Calculated properties

HSE06-D3(BJ)//r²SCAN+rVV10 predicts that the reaction H(g) + NH2* → NH* + H2(g) (abstraction by a radical) at a surface C atom on otherwise H-covered diamond(111) (a neighbouring C bears H, 0.88 nm² cell) (remark: not checked against measurements) has an adsorption energy before reaction (negative if bound) of 0.00 eV, a reaction energy (from the separated reactants to the separated products) of -0.10 eV, a reaction energy (from the separated reactants to the adsorbed products, before desorption) of -0.17 eV and a desorption energy of the gaseous product of 0.07 eV.
RPBE//rev-vdW-DF2 predicts that the CH3CH2OH* → CH3CHOH* + H* reaction on toluene-precovered (1.1 toluene/nm²) Mo(110) (1.75 nm² cell) (remark: any barrier to entering the layer is left out) has an energy of the transition state relative to the gas-phase reactant of 0.75 eV.
r²SCAN on HSE06 geometries predicts that an Y_{Hf}-Y_{Hf} pair in hafnon (hafnium silicate) (charge 0, spin 1, about C2h symmetry, nucleus: O with 1 Si at 1.60 Å and 2 Hf at 2.13 to 2.29 Å, 2.67 Å from the atom with the most spin, mean of 4 alike) (remark: in a test radical the isotropic part was over 25% off the all-electron value) has an isotropic ¹⁷O hyperfine coupling a of -2.60 MHz and an axial ¹⁷O hyperfine coupling b (A∥ = a + 2b) of -4.81 MHz.
HSE06 on r²SCAN geometries gives an additional W atom in porous low-k organosilicate (SiCOH) containing two CH3 groups for every three Si (mean over cells' lowest sites) (remark: not checked against measurements; the glass is a bond-switching model) a transition level above valence band (+2/+1) of 1.96 eV and a transition level above valence band (+1/0) of 3.37 eV.